DFT results

formula & symmetry & case & functional & remark & result \\
\hline
Cu2O(100) (native Cu oxide model, 5.6 bridging OH/nm²) vs. a-SiO2 (4.1 OH/nm²) & - & initial uptake of MoCl5 after the inhibitor butylphosphonic acid (100 Pa; a full layer wherever it stays), gas-phase precursor at a pressure of 10 Pa & transition-state theory on HSE06-D3(BJ)//r2SCAN+rVV10 (no better than guessing on published processes) & r2SCAN+rVV10 missed its lab check on sticking probabilities; first steps on ideal surfaces, not a film's selectivity; one patch of a glass that a learned potential made; the slab has a lower form; this approach missed its lab check on selectivity; uptake on SiO2 is rough; uptake on oxidised Cu may be too low & log10 of the uptake rate on oxidised Cu over that on SiO2 (250 °C) -40.8; log10 of the uptake rate on oxidised Cu over that on SiO2 (400 °C) -31.5; log10 of the uptake rate on oxidised Cu over that on SiO2 (550 °C) -25.6 \\
gaseous Mo(NtBu)Me & - & name: (tert-butylimido)(methyl)molybdenum & ωB97M-V without VV10//ωB97X-D3(BJ) & not checked against measurements & mean static electronic polarizability 19.0 Å³ \\
wurtzite GaN with La on 4.17% of the cation sites & - & stress-free, one quasi-random Ga46La2N48 cell, single domain & r2SCAN+rVV10 & - & clamped-ion piezoelectric constant e33 -0.90 C/m²; internal-strain part of the piezoelectric constant e33 1.75 C/m²; clamped-ion elastic constant C33 438 GPa \\
gas-phase dissociative ionization e⁻ + RhCp → Rh⁺ + Cp + 2 e⁻ & - & - & B2GP-PLYP-D3(BJ)//ωB97X-D3(BJ) & not checked against measurements; an atom's spin-orbit lowering may be too small & thermochemical threshold energy at 0 K 10.63 eV \\
aluminum arsenide (AlAs) & #216 & C substituting for Al at an intrinsic stacking fault (ISF) on (111), defect charge of +1 & PBEsol on r2SCAN geometries & not checked against measurements & segregation energy (on the site nearest the fault plane, negative if bound, from the side of the polar fault on which the guest's energy is lower) 0.028 eV; segregation energy (on the lowest site near the fault, negative if bound, from the side of the polar fault on which the guest's energy is lower) -0.020 eV \\
cobalt disilicide (CoSi2) & #225 & Ag(Co) defect & RPBE on r2SCAN geometries & not checked against measurements & solution energy (against bulk Ag and bulk Co) 2.85 eV \\
pair of neutral Ir and Tl atoms in vacuum & - & zero of energy at infinitely separated atoms, lowest electronic state obtained & scalar-relativistic ωB97M-V & not checked against measurements; lacks spin-orbit coupling, which matters here & interaction energy (1.2 Å apart) 149.6 eV; interaction energy (1.3 Å apart) 97.10 eV; interaction energy (1.4 Å apart) 62.91 eV; interaction energy (1.5 Å apart) 40.51 eV; interaction energy (1.6 Å apart) 25.80 eV; interaction energy (1.8 Å apart) 9.751 eV \\
gaseous cyclo[CH2CH2CH2CH2CH2CH2CHCH] & - & - & PBE0-D3(BJ) & - & dipole moment 0.42 D; HOMO energy -6.84 eV; theoretical HOMO-LUMO gap 6.67 eV; zero-point energy 536.9 kJ/mol; standard entropy at 298 K 362 J/(mol K) \\